Simulation summary

| Formula | Symmetry | Theory | Result |
|---|---|---|---|
| GeMgO6W | P-31c, No. 163 | r2SCAN meta-GGA | effective mass of electrons in the (001) plane 0.61 m_e; effective electron mass in the c direction 4.9 m_e |
| C14H11LiO4 | P-1, No. 2 | r²SCAN+rVV10 | electron effective mass at 32° from the normal to the bc plane 1.7 m_e; electron mass 17° off the [1−1−1] direction 1.8 m_e; electron mass 16° off the [01−1] direction 6.8 m_e |
| AgCl6InTl | C2, No. 5 | r²SCAN+rVV10 | electron mass 15° off the [101] direction 9.0 m_e; electron m* (∥ b) 23 m_e; electron mass 17° off the [10−1] direction 29 m_e |
| C28H22Cl4N2Pt | P-1, No. 2 | r²SCAN+rVV10 | effective electron mass m*e (∥ [10−1]) 14 m_e |
| Ca2InMnO5 | P21, No. 4 | r²SCAN+U | electron effective mass along a direction 16° from the reciprocal axis c* 1.4 m_e; me* at 16° from a 2.6 m_e; electron m* (∥ b) 2.8 m_e |
| AmAs2Cs2O8 | I41/amd, No. 141 | r2SCAN meta-GGA | effective mass of electrons in the (001) plane 6.9 m_e |
| MgAl2O4 | Cm | r2SCAN meta-GGA | electron effective mass along the a axis 0.41 m_e; electron m* (∥ b) 0.41 m_e; electron effective mass perpendicular to the ab plane 0.50 m_e |
| F4SrZn | P21/c, No. 14 | r2SCAN meta-GGA | electron effective mass at 5° from the c axis 0.56 m_e; electron mass transverse to that direction 0.54 m_e |
| La3MnAlS7 | P63 | r2SCAN meta-GGA | effective mass of electrons in the (001) plane 15 m_e; effective electron mass in the c direction 2.7 m_e |
| Al4Ba6La2O15 | P2/c, No. 13 | r2SCAN meta-GGA | electron effective mass at 2° from the normal to the bc plane 0.53 m_e; electron m* (∥ b) 0.85 m_e; electron effective mass at 2° from the c axis 0.90 m_e |
| Ag2In2Se6Si | Cc, No. 9 | r²SCAN+rVV10 | electron mass 3° off the [10−1] direction 0.16 m_e; electron mass 3° off the [101] direction 0.18 m_e; electron m* (∥ b) 0.19 m_e |
| Ag2LiSe4V | I-42m, No. 121 | r²SCAN+rVV10 | effective mass of electrons in the (001) plane 0.72 m_e; effective electron mass in the c direction 0.54 m_e |